Simulation summary

a-HfO2 slab with 6.7 surface OH per nm², tetrakis(ethylmethylamido)hafnium adsorbed on a full inhibitor layer of (dimethylamino)trimethylsilane (bound by SiMe3(NMe2) + H* → SiC3H9* + C2H7N; 2.5 per nm²), less one molecule per cell,, cell footprint 1.19 nm² / rev-vdW-DF2//r2SCAN+rVV10 (remark: not checked against measurements; crowded by its periodic images; one patch of a glass that a learned potential made) / molecular adsorption energy, E(surface + molecule) − E(surface) − E(molecule) -1.02 eV